Simulation summary

crystal  space group  system  functional  remark  result
interstitial O at the Σ5 (210)[001] symmetric tilt grain boundary in diamond-cubic Si  -  charge 0, one solute atom per 0.99 nm²  DFT-PBEsol  not checked against measurements  E_seg at the most stable segregation site, relative to an interstitial site in bulk Si (negative if bound) -0.73 eV
hydroxylated anatase TiO2(001), with 4.7 terminal OH per nm²  -  surface O atom (bonded to H and 2 Ti, and to Ti of the adsorbate; donating an H bond to O; 1.2 Å below the adsorbate-free surface's top heavy atom) beside the adsorbed product of the step O-H* + Ti(OEt)4 → O-Ti(OEt)3* + EtOH, coverage 0.78 per nm²  r2SCAN on r2SCAN+rVV10 geometries  the real surface's full reconstruction is left out; the product may have lower forms  atoms-in-molecules (AIM) charge on O in the ground state -1.31 e; Bader atomic charge q(O) in the core-hole final state, hole charge counted -1.03 e
monoclinic ZrO2  -  Mn_Zr, charge +2, spin 1/2, about C1 symmetry, nucleus: Mn with 6 O at 1.84 to 2.00 Å, part of the defect and with the most spin  r2SCAN on HSE06 geometries  transition-metal guests' couplings missed their lab check; the ground state is unsure; may be spin-contaminated; the orbital term is left out, and may be large  isotropic hyperfine constant a of ⁵⁵Mn -288 MHz; ⁵⁵Mn dipolar HFC constant (A∥ − A_iso)/2 15.9 MHz
wurtzite AlN  P63mc  Ag on Al's site, net spin 2 μB at charge 0 and 1 μB at charge -1  DFT-HSE06  such barriers missed their lab check, and real ones can be far lower  non-radiative hole-capture barrier by Marcus theory, starting from charge state -1 0.71 eV
a 6-atom Mg cluster on Ta(110)  -  lowest form found, unreacted with the surface  r2SCAN+rVV10  this method missed its lab check; a larger cell may hold a lower, longer shape  energy gain per atom on clustering of isolated adatoms (positive if clustering is favourable) -0.04 eV; energy required to detach a single atom from the cluster onto the bare surface as an isolated adatom -0.03 eV; E/atom above the bulk metal -0.51 eV; cohesive energy per atom of the adsorbed cluster, including its bonding to the surface, vs. free atoms (positive = bound) 2.32 eV; reaction energy for dissociation into adsorbed fragments of 4 and 2 atoms 0.03 eV; reaction energy for dissociation into adsorbed fragments of 3 and 3 atoms 0.08 eV
a free-standing (111) film of 6 cation layers cut from polar orthorhombic (Pca21) Hf0.5Zr0.5O2  -  polar axis c, Hf and Zr in alternate planes, with 1 × (OH⁻ added on the positive face and H⁺ added on the negative face), doped with 1 Sr for Hf and 1 O vacancy per 45 Å² cell, dopants in the outermost cation layer at the polarization's positive face  LDA on r2SCAN+rVV10 geometries  not checked against measurements; includes a lasting rearrangement of the host  E_sol (from rock-salt SrO, releasing m-HfO2) -1.841 eV per Sr
single Sb adatom at a type-A step edge (square microfacet) of Hf(0001)  -  -  DFT-PBEsol  -  dNN(Hf) at the step foot 2.99 Å; size of the Hirshfeld local spin moment at the step foot 0.00 Bohr magnetons
adsorbate-free InAs(110)  -  reaction H2O(g) → OH* + H* (dissociative adsorption; OH goes to the In atom and H to the As atom) at two bonded surface atoms (bare In and bare As), 1.57 nm² cell  transition-state theory on RPBE//r2SCAN+rVV10  r2SCAN+rVV10 missed its lab check on barriers  log10 of the reaction rate per free site in s⁻¹ from the gas at 1 Torr and 400 °C -4.7; log10 of the reaction rate per free site in s⁻¹ from the gas at 1 Torr and 550 °C -3.3; log10 of the reaction rate per free site in s⁻¹ from the gas at 1 Torr and 700 °C -2.2; log10 k (s⁻¹) for barrier crossing from the adsorbed state, 400 °C 3.0; log10 k (s⁻¹) for barrier crossing from the adsorbed state, 550 °C 4.8; log10 k (s⁻¹) for barrier crossing from the adsorbed state, 700 °C 6.1
CoH(PF3)4* → Co(PF3)4* + H* on Co/Si-terminated CoSi(100) with 2.6 preadsorbed PF3 per nm²  -  1.56 nm² cell  harmonic transition-state theory on rev-vdW-DF2  this method missed its lab check on clean surfaces' barriers; may be too fast, as any rise to the separated fragments isn't counted  log10 of the forward rate coefficient in s⁻¹ at 200 °C 6.8; log10 of the forward rate coefficient in s⁻¹ at 300 °C 7.9; log10 of the forward rate coefficient in s⁻¹ at 400 °C 8.7; log10 of the reactive sticking probability at 300 °C, assuming no blocking by the layer -3.4
cubic NiAl  Pm-3m  Mo randomly substituted for Ni, 2.8 per 100 lattice sites, or 6% of the Ni sites  r2SCAN on PBEsol geometries  -  electronic density of states at the Fermi energy, N(EF) 0.42 states/(eV atom)
diffusion of the pair of substitutional Mn and a vacancy on Al sites in bulk CsCl-type RhAl  -  -  RPBE  not checked against measurements  activation energy for migration 2.48 eV
shorted capacitor of monoclinic (P21/c) ZrO2 (001) between O-ended RuO2(100) electrodes  -  8 cation planes thick, clamped to the polar phase's lattice, twofold axis a along the polar phase's long axis, rutile RuO2 strained to fit the film, abrupt single-domain model  HSE06 band edges on the r2SCAN+rVV10 line-up  this method missed its lab check; an electrode reconstructed  interfacial EC − EF (top and bottom average) 2.96 eV; average p-type Schottky barrier height of the two interfaces 2.33 eV
monoclinic HfO2  -  nearest-neighbor V_O–V_O pair, on the O site with 4 Hf neighbours at a mean 2.20 Å and the O site with 4 Hf neighbours at a mean 2.20 Å, net spin 1 μB at charge -1 and 0 μB at charge -2  HISS  the spin is unsure; this method missed its lab check  (−/2−) level relative to the valence band maximum 6.07 eV; (−/2−) level's depth below the conduction band minimum 0.51 eV
Rh  Fm-3m  cleavage through a sheet of Pb on Rh sites in the (111) plane, 4.0 Pb per nm² or 1 per 4 primitive cells of the plane, neutral cell, cut between atomic planes 2.19 Å apart  PBEsol on rescaled r2SCAN geometries  not checked against measurements; may be of another magnetic state  W_sep(with Pb) − W_sep(pure) per Pb atom for rigid cleavage -1.57 eV; rigid-block cohesive strength estimated at the separation of maximum traction in r2SCAN 30.1 GPa; relative change in cohesive strength vs. the pure crystal (estimated at the r2SCAN peak-stress separation) -20.5 %
amorphous In-Ga mixed oxide with a molar In-to-Ga ratio of 2:1  -  In atom (with a share of the trapped electrons; neighbours O at 2.11, 2.13, 2.24 and 2.34 Å; nearest metal Ga at 2.64 Å; 2.55 Å from the defect) at interstitial H (charge -1; as a hydroxyl; nearest metals In at 2.5 Å, Ga at 2.6 Å, In at 2.6 Å, In at 2.7 Å and In at 3.3 Å)  DFT-r2SCAN  such values missed their lab check, which had only other elements; a learned potential made the glass; metals trap two of the electrons, and in HSE06 such forms are almost never as stable as charge +1  indium-115 quadrupolar coupling C_Q -232 MHz; η (EFG) 0.38
cubic ordered Ga0.75Al0.25P  P-43m  Fe_i, an ordered alloy  DFT-HSE06  a lower state may be missing; this method missed its lab check on levels  spectral width of the emission at T = 300 K (e⁻ capture, initial q = +2) 0.22 eV
alpha-Al2O3  R-3c  C on Al's site next to Y on Al's site, charge +2, C1 symmetry, local vibrational mode: the 2nd highest of 3  PBEsol at r2SCAN's lattice  its lab check passed, but had no case like this  mode frequency (harmonic) 1394 cm⁻¹
am-InGaZnO4  -  Ga atom (neighbours O at 1.77, 1.83 and 1.88 Å; nearest metal In at 2.85 Å; 2.5 Å from the defect) at an O vacancy holding one H (charge 0; as H on metal; the missing O was bonded to 1 In, 1 Ga and 2 Zn; nearest metals Zn at 2.0 Å, Zn at 2.0 Å, Ga at 2.5 Å, In at 2.6 Å and Ga at 3.3 Å)  LAK on r2SCAN geometries  a learned potential made the glass; this form is never the stable one in HSE06  l = 0 component of the spin population in the atom's PAW augmentation sphere 0.022 electrons; p-projected spin density integrated over the atomic PAW sphere 0.047 electrons; d-projected spin population within the atomic PAW sphere 0.018 electrons
CH2/Ru(0001) precovered with hfac at a density of 1.3 nm⁻²  -  1.59 nm² cell, hfac: hexafluoroacetylacetonate  rev-vdW-DF2  -  shortest adsorbate-to-substrate C–Ru bond distance 2.07 Å; shortest adsorbate-to-substrate H–Ru bond distance 1.81 Å; longest carbon-hydrogen bond length in the adsorbate 1.22 Å
O vacancy with added 2 H near the interface of SiO2 on Si(001) (model 2)  -  5.2 Å into the amorphous SiO2 from interface 1  DFT-HSE06  one site in one model; not checked against measurements  binding energy against dissociation into 2 free H atoms (positive = bound), with charge 0 conserved 5.93 eV; energy gained on binding 2 isolated hydrogen atoms, Fermi level at the VBM of Si 5.93 eV; Eb relative to 2 isolated H atoms (Eb > 0 if bound), EF at midgap of Si 5.93 eV; Eb(2 H), free-atom reference, positive if bound, EF at EC(Si) 5.93 eV
MoSi2  -  step edge parallel to [1-10] between (110) terraces, C11b structure, unreconstructed, one layer high, from the vicinal (3 3 -2) surface with terraces 11.7 Å wide, lowest-energy edge termination in PBEsol at midway chemical potentials, whose least coordinated atom is Si with 5 neighbours, with 1 more Si atom per period than the crystal and its terraces would have, for the Si atom with 9 neighbours within 3.13 Å  DFT-PBEsol  -  outward relaxation perpendicular to the vicinal surface relative to the bulk-terminated position 0.18 Å; mean bond-length relaxation (d − d_bulk)/d_bulk 1.2 %
hydroxylated hexagonal La2O3(0001) with a surface OH concentration of 10.0 × 10¹⁴ cm⁻²  -  surface O atom (bonded to H and 2 La, and to Hf of the adsorbate; 0.1 Å below the adsorbate-free surface's top heavy atom) beside the adsorbed product of the step O-Hf(C5H5)(NMe2)2* + H2O → O-Hf(C5H5)(NMe2)(OH)* + HNMe2 (earlier: HfCp(NMe2)3 binds at O-H and loses NMe2 as HNMe2), coverage 0.83 per nm²  r2SCAN ΔSCF on r2SCAN+rVV10 geometries  its lab check passed, but had no case like this; one of several forms of this termination; the surface is metastable, as it has a lower form; the product may have lower forms; a little less sure, as it converged slowly  O 1s BE (vs. E_vac of the adsorbate-free surface, one-point calibration to experiment) 534.88 eV
scandium-doped tetragonal Hf0.25Zr0.75O2 (space group P42/nmc) with Sc on 6.25% of its cation sites and compensating vacancies on 1.56% of its O sites  -  stress-free, one quasi-random Zr23Hf7Sc2O63 cell  HSE06 on r2SCAN+rVV10 geometries  not checked against measurements  calculated VBM–CBM gap (counting any defect levels) 5.66 eV
extra O atom at an interstitial site near the amorphous HfO2/amorphous InGaZn4O7 interface  -  0.1 Å into the amorphous HfO2 from interface 2, bonded to 1 O at charge +2, bonded to 2 Hf + 1 In at charge -2  HISS  one site in one model; a metastable level in HSE06; the defect moves or rebonds away from this site; not converged with the cell's size; its depth differs with its charge; the same calculation in HSE06 missed its lab check  Et − Ev (-1/-2), a-InGaZn4O7 1.28 eV